Calculated properties

According to r2SCAN+rVV10, Pd(AsF6)2 (P-1) has an elastic constant (C44) of 19.4 GPa, an elastic constant (C55) of 18.1 GPa, an elastic constant (C66) of 14.5 GPa, an elastic constant (C14) of 3.9 GPa, an elastic constant (C15) of -0.1 GPa and an elastic constant (C16) of 3.5 GPa.

According to r2SCAN+rVV10, In₃Se₄ (C2/m, No. 12) has an elastic constant (C44) of 18.4 GPa, an elastic constant (C55) of 21.3 GPa, an elastic constant (C66) of 15.8 GPa, an elastic constant (C15) of 1.9 GPa, an elastic constant (C25) of -7.8 GPa and an elastic constant (C35) of -6.0 GPa.

According to r2SCAN, Cr₅MnSi₂ (P-4m2, No. 115) has an elastic constant (C11) of 339 GPa, an elastic constant (C12) of 38.1 GPa, an elastic constant (C13) of 21.0 GPa, an elastic constant (C33) of 356 GPa, an elastic constant (C44) of 132 GPa and an elastic constant (C66) of 137 GPa.

According to r2SCAN, Mg₄Pd₃Ga (P4/mmm, No. 123) has an elastic constant (C11) of 104 GPa, an elastic constant (C12) of 91.5 GPa, an elastic constant (C13) of 71.4 GPa, an elastic constant (C33) of 109 GPa, an elastic constant (C44) of 60.9 GPa and an elastic constant (C66) of 54.8 GPa.

At the r2SCAN level, LaIr2GaSn (P4/nmm) shows an elastic constant (C11) of 171 GPa, an elastic constant (C12) of 127 GPa, an elastic constant (C13) of 119 GPa, an elastic constant (C33) of 181 GPa, an elastic constant (C44) of 32.5 GPa and an elastic constant (C66) of 31.5 GPa.

According to r2SCAN+rVV10, C5H3CuIN3S (P21/c) has an elastic constant (C11) of 28.3 GPa, an elastic constant (C12) of 15.5 GPa, an elastic constant (C13) of 15.8 GPa, an elastic constant (C22) of 21.0 GPa, an elastic constant (C23) of 13.4 GPa and an elastic constant (C33) of 29.0 GPa.

At the r2SCAN level, MgZr₂Pt₂ (P4/mbm, No. 127) shows an elastic constant (C11) of 185 GPa, an elastic constant (C12) of 126 GPa, an elastic constant (C13) of 120 GPa, an elastic constant (C33) of 205 GPa, an elastic constant (C44) of 55.9 GPa and an elastic constant (C66) of 71.1 GPa.

According to r2SCAN+U, BaCaFe4O7 (Cc) has an elastic constant (C44) of 25.1 GPa, an elastic constant (C55) of 32.9 GPa, an elastic constant (C66) of 32.8 GPa, an elastic constant (C15) of -0.8 GPa, an elastic constant (C25) of 4.4 GPa and an elastic constant (C35) of 0.6 GPa.

At the r2SCAN level, Ba₂CaF₆ (Immm, No. 71) shows an elastic constant (C44) of 27.7 GPa, an elastic constant (C55) of 28.4 GPa and an elastic constant (C66) of 14.5 GPa.

According to r2SCAN+rVV10, PbGa2Br8 (C2/m) has an elastic constant (C44) of 3.8 GPa, an elastic constant (C55) of 4.9 GPa, an elastic constant (C66) of 0.6 GPa, an elastic constant (C15) of -3.6 GPa, an elastic constant (C25) of 0.2 GPa and an elastic constant (C35) of 2.2 GPa.

According to r2SCAN+rVV10, Sr2Ga (C2/m) has an elastic constant (C46) of -3.0 GPa.

According to r2SCAN, NaBa₂Cu₃O₆ (Fmmm, No. 69) has an elastic constant (C11) of 128 GPa, an elastic constant (C12) of 45.0 GPa, an elastic constant (C13) of 71.0 GPa, an elastic constant (C22) of 167 GPa, an elastic constant (C23) of 41.1 GPa and an elastic constant (C33) of 122 GPa.

According to r2SCAN+rVV10, C₁₀H₁₈N₂O₇ (Pc, No. 7) has an elastic constant (C11) of 43.6 GPa, an elastic constant (C12) of 12.3 GPa, an elastic constant (C13) of 14.8 GPa, an elastic constant (C22) of 41.6 GPa, an elastic constant (C23) of 13.6 GPa and an elastic constant (C33) of 37.9 GPa.

At the r2SCAN level, CoNi₄Cu (P4/mmm, No. 123) shows an elastic constant (C11) of 383 GPa, an elastic constant (C12) of 90.1 GPa, an elastic constant (C13) of 168 GPa, an elastic constant (C33) of 285 GPa, an elastic constant (C44) of 134 GPa and an elastic constant (C66) of 36.6 GPa.

According to r2SCAN, Y₄CoRh₃ (P4/mmm, No. 123) has an elastic constant (C11) of 167 GPa, an elastic constant (C12) of 79.1 GPa, an elastic constant (C13) of 68.1 GPa, an elastic constant (C33) of 168 GPa, an elastic constant (C44) of 39.7 GPa and an elastic constant (C66) of 40.8 GPa.

At the r2SCAN level, VWMo (C2/m, No. 12) shows an elastic constant (C46) of -2.3 GPa.